Simulation summary

## Ca3TlN (Pm-3m), Pb substituting for Ca, 1 in 24
DFT-HSE06 results
density of states within about 0.4 eV of the Fermi level: 0.526 states/eV per atom

## Cs5Br3I2 (C2/m), Cl-on-I substitution, substitution level 1/6
DFT-HSE06 results
calculated widest gap near the Fermi level: 4.897 eV
calculated gap between filled and empty levels: 4.897 eV

## WSn3S5Se3 (Cm), Bi-on-S substitution (site 1 of 3), substitution level 1/10
HSE03 results
density of states within about 0.4 eV of the Fermi level: 0.188 states/eV per atom

## Zr4TiIn3(100) surface (I4/mmm), 8.7 Å slab
DFT (LDA) results
work function: 4.08 eV